compound; symmetry; system; method; remark; result
monoclinic MgAgCl3; P2_1/m; (0 1 0) slab, 13.0 Å film; DFT-HSE06; -; calculated lowest direct band-gap energy E_dir 4.378 eV
tetragonal Sr2MnO3F; P4/nmm; (1 0 0) slab, 7.6 Å film; DFT-HSE06; "not the ground state; doubtful: it includes the strain energy of another functional's geometry"; specific surface energy 0.64 J/m²
monoclinic InGa2TeSe2; Cm; nanosheet, 1 layer; r2SCAN+D3(BJ); -; "average nearest-neighbor distance 2.530 Å; geometric thickness (center to center of the outermost atoms) 5.320 Å; a-axis lattice constant 3.943 Å; b lattice parameter 20.46 Å"
Cd5S4Te; I-4m2; (100) surface, 8.5 Å film; DFT-PBEsol; -; ionization potential (IP) 5.29 eV
hexagonal Ti3Co2Ga3; P-62m; (10-10) slab, 5.7 Å film; DFT-HSE06; -; DOS within ~0.2 eV of E_F 0.484 states/eV per atom
Sc2CuS; -; (110) film, about 10 Å thick (on the ordered crystal's own axes); BEEF-vdW; -; work function Φ 3.24 eV
Co2Ni3Cu2; I4mm; (100) surface, 3.7 Å film; DFT-r2SCAN; -; "DOS within ~0.2 eV of E_F 0.802 states/eV per atom; DOS spin polarization near E_F -66.74 %; largest atomic spin magnetic moment 2.138 Bohr magnetons"
Pt2AuCu9; P4/mmm; neutral Pt-on-Cu antisite (site 4 of 4), 48-atom cell, from the pure elements; SevenNet-0 (machine-learned potential); -; E_form -0.23 eV
SnHf2MoS8; C2/m; neutral S vacancy (next to 2 Hf and 1 Sn), 24-atom cell, from the pure elements; DFT-PBEsol; -; E_form 1.93 eV
TaNbSn4; I422; -; DFT (LDA); -; DOS within ~0.4 eV of E_F 0.602 states/eV per atom
trigonal Ga3AlNP3; P3m1; -; PBEsol0; -; "calculated widest DOS gap near the Fermi level E_F 0.911 eV; calculated gap between the highest occupied and lowest unoccupied levels 0.911 eV"
rhombohedral MgLaPd4In2; R-3m; -; PET-OMAD-S (machine-learned potential); -; bulk modulus B_0 92 GPa
hexagonal Sc4InGeC2; P-6m2; -; DFT-PBEsol; -; calculated energy gap 0.00 eV
monoclinic GeSiCSn; Cm; point defect In(Ge) (site 1 of 3), 1 in 6; DFT-r2SCAN; -; DOS within ~0.4 eV of E_F 0.101 states/eV per atom
monoclinic Hf2S3Se; P2_1/m; nanosheet, 2 layers; HSE06+D3; -; energy of cleavage 0.25 J/m²
monoclinic Cd4STe3; Cm; -; TPSSh; -; calculated energy gap 1.06 eV